| Compound | Case | Functional | Shortest interfacial H–Ir bond, adsorbate H to surface Ir [Å] |
|---|---|---|---|
| H on IrSi(011) (b < a < c), Si-terminated and precovered with 8.9 I adatoms/nm² | 1.57 nm² cell | rev-vdW-DF2 | 1.60 |